According to DFT-r2SCAN, BaSrSiO<sub>4</sub> (P2<sub>1</sub>2<sub>1</sub>2<sub>1</sub>, no. 19) (at T = 300 K) has a frequency below which heat is carried in 100 nm grains (50%) of 57 cm-1 and a frequency below which heat is carried in 100 nm grains (90%) of 231 cm-1.
According to DFT-r2SCAN, Cu<sub>2</sub>MnGeS<sub>4</sub> (Pmn2<sub>1</sub>, no. 31) (at T = 300 K) has a frequency below which heat is carried in 100 nm grains (50%) of 49 cm-1 and a frequency below which heat is carried in 100 nm grains (90%) of 114 cm-1.
At the r²SCAN+rVV10 level, ordered BaSe<sub>0.5</sub>S<sub>0.5</sub> (R-3m, no. 166) (at T = 300 K) shows a frequency below which heat is carried in 100 nm grains (50%) of 60 cm-1 and a frequency below which heat is carried in 100 nm grains (90%) of 101 cm-1.
According to DFT-r2SCAN, wollastonite (CaSiO3) (P-1) (at 300 K) has a frequency below which heat is carried in 100 nm grains (50%) of 83 cm-1 and a frequency below which heat is carried in 100 nm grains (90%) of 296 cm-1.
According to DFT-r2SCAN, Y(CN<sub>2</sub>)F (Cmcm, no. 63) (at T = 600 K) has a frequency below which heat is carried in 100 nm grains (50%) of 106 cm-1 and a frequency below which heat is carried in 100 nm grains (90%) of 270 cm-1.
At the DFT-r2SCAN level, YSc<sub>3</sub>S<sub>6</sub> (P2<sub>1</sub>/m, no. 11) (at T = 600 K) shows a frequency below which heat is carried in 100 nm grains (50%) of 82 cm-1 and a frequency below which heat is carried in 100 nm grains (90%) of 223 cm-1.
At the DFT-r2SCAN level, ZrS (P4/nmm) (at 600 K) shows a frequency below which heat is carried in 100 nm grains (50%) of 95 cm-1 and a frequency below which heat is carried in 100 nm grains (90%) of 253 cm-1.
According to DFT-r2SCAN, Al<sub>2</sub>GeO<sub>5</sub> (Cmcm, no. 63) (at T = 300 K) has a frequency below which heat is carried in 100 nm grains (50%) of 132 cm-1 and a frequency below which heat is carried in 100 nm grains (90%) of 441 cm-1.
At the r²SCAN+rVV10 level, Hg<sub>2</sub>SnSiAs<sub>4</sub> (I-4, no. 82) (at T = 600 K) shows a frequency below which heat is carried in 100 nm grains (50%) of 40 cm-1 and a frequency below which heat is carried in 100 nm grains (90%) of 96 cm-1.
According to r²SCAN+U, rhombohedral lanthanum nickel manganite (at T = 600 K) has a frequency below which heat is carried in 100 nm grains (50%) of 119 cm-1 and a frequency below which heat is carried in 100 nm grains (90%) of 430 cm-1.
According to DFT-r2SCAN, CaBi2RuO8 (P2/m) (at 300 K) has a frequency below which heat is carried in 100 nm grains (50%) of 70 cm-1 and a frequency below which heat is carried in 100 nm grains (90%) of 210 cm-1.
According to r²SCAN+rVV10, SrYAgSe3 (P21/m) (at 600 K) has a frequency below which heat is carried in 100 nm grains (50%) of 38 cm-1 and a frequency below which heat is carried in 100 nm grains (90%) of 129 cm-1.
At the r²SCAN+rVV10 level, Ba<sub>6</sub>Te<sub>2</sub>Se<sub>3</sub>S (C2/m, no. 12) (at T = 600 K) shows a frequency below which heat is carried in 100 nm grains (50%) of 42 cm-1 and a frequency below which heat is carried in 100 nm grains (90%) of 83 cm-1.
According to r²SCAN+U, MnGa4O8 (C2/m) (at 300 K) has a frequency below which heat is carried in 100 nm grains (50%) of 119 cm-1 and a frequency below which heat is carried in 100 nm grains (90%) of 273 cm-1.
According to r²SCAN+U, Ni<sub>3</sub>(AsO<sub>4</sub>)<sub>2</sub> (nickel arsenate) (P-1, no. 2) (at T = 300 K) has a frequency below which heat is carried in 100 nm grains (50%) of 101 cm-1 and a frequency below which heat is carried in 100 nm grains (90%) of 236 cm-1.
According to DFT-r2SCAN, M-yttrium tantalate (C2/c, no. 15) (at T = 600 K) has a frequency below which heat is carried in 100 nm grains (50%) of 88 cm-1 and a frequency below which heat is carried in 100 nm grains (90%) of 423 cm-1.
According to DFT-r2SCAN, BaCa<sub>4</sub>Cu<sub>2</sub>N<sub>4</sub> (P4/ncc, no. 130) (at T = 600 K) has a frequency below which heat is carried in 100 nm grains (50%) of 66 cm-1 and a frequency below which heat is carried in 100 nm grains (90%) of 209 cm-1.
At the r²SCAN+U level, alpha-lithium ferrite (at T = 600 K) shows a frequency below which heat is carried in 100 nm grains (50%) of 76 cm-1 and a frequency below which heat is carried in 100 nm grains (90%) of 134 cm-1.
At the DFT-r2SCAN level, Ba<sub>2</sub>HfO<sub>4</sub> (I4/mmm, no. 139) (at T = 600 K) shows a frequency below which heat is carried in 100 nm grains (50%) of 86 cm-1 and a frequency below which heat is carried in 100 nm grains (90%) of 349 cm-1.
At the DFT-r2SCAN level, CuSO<sub>4</sub>·H<sub>2</sub>O (P-1, no. 2) (at T = 300 K) shows a frequency below which heat is carried in 100 nm grains (50%) of 64 cm-1 and a frequency below which heat is carried in 100 nm grains (90%) of 191 cm-1.
According to DFT-r2SCAN, Sr<sub>6</sub>YSc(BO<sub>3</sub>)<sub>6</sub> (R-3, no. 148) (at T = 600 K) has a frequency below which heat is carried in 100 nm grains (50%) of 54 cm-1 and a frequency below which heat is carried in 100 nm grains (90%) of 263 cm-1.
According to r²SCAN+U, beta1-potassium hexafluorouranate(IV) (at T = 300 K) has a frequency below which heat is carried in 100 nm grains (50%) of 62 cm-1 and a frequency below which heat is carried in 100 nm grains (90%) of 210 cm-1.
According to r²SCAN+U, Y<sub>3</sub>CrO<sub>6</sub> (R-3, no. 148) (at T = 600 K) has a frequency below which heat is carried in 100 nm grains (50%) of 79 cm-1 and a frequency below which heat is carried in 100 nm grains (90%) of 203 cm-1.
According to r²SCAN+U, FeSO<sub>3</sub> (iron(II) sulfite) (R-3, no. 148) (at T = 600 K) has a frequency below which heat is carried in 100 nm grains (50%) of 55 cm-1 and a frequency below which heat is carried in 100 nm grains (90%) of 177 cm-1.
According to r²SCAN+rVV10, GaSe (gallium selenide) (C2/m, no. 12) (at T = 300 K) has a frequency below which heat is carried in 100 nm grains (50%) of 55 cm-1 and a frequency below which heat is carried in 100 nm grains (90%) of 104 cm-1.
At the DFT-r2SCAN level, ZnGeP<sub>2</sub> (zinc germanium phosphide) (P-4m2, no. 115) (at T = 300 K) shows a frequency below which heat is carried in 100 nm grains (50%) of 91 cm-1 and a frequency below which heat is carried in 100 nm grains (90%) of 165 cm-1.
At the DFT-r2SCAN level, BeSiP<sub>2</sub> (I-42d, no. 122) (at T = 600 K) shows a frequency below which heat is carried in 100 nm grains (50%) of 150 cm-1 and a frequency below which heat is carried in 100 nm grains (90%) of 250 cm-1.
At the DFT-r2SCAN level, Ba<sub>3</sub>(BO<sub>3</sub>)P (P6<sub>3</sub>/mmc, no. 194) (at T = 300 K) shows a frequency below which heat is carried in 100 nm grains (50%) of 48 cm-1 and a frequency below which heat is carried in 100 nm grains (90%) of 233 cm-1.
According to DFT-r2SCAN, Li8PtO6 (R-3) (at 300 K) has a frequency below which heat is carried in 100 nm grains (50%) of 83 cm-1 and a frequency below which heat is carried in 100 nm grains (90%) of 311 cm-1.
According to r²SCAN+rVV10, ordered Mg<sub>0.2</sub>Zn<sub>0.8</sub>Te (P3m1, no. 156) (at T = 300 K) has a frequency below which heat is carried in 100 nm grains (50%) of 52 cm-1 and a frequency below which heat is carried in 100 nm grains (90%) of 91 cm-1.
At the DFT-r2SCAN level, ZnBeSe2 (P-4m2) (at 600 K) shows a frequency below which heat is carried in 100 nm grains (50%) of 78 cm-1 and a frequency below which heat is carried in 100 nm grains (90%) of 156 cm-1.
According to DFT-r2SCAN, Zr5Si4 (P41212) (at 600 K) has a frequency below which heat is carried in 100 nm grains (50%) of 72 cm-1 and a frequency below which heat is carried in 100 nm grains (90%) of 113 cm-1.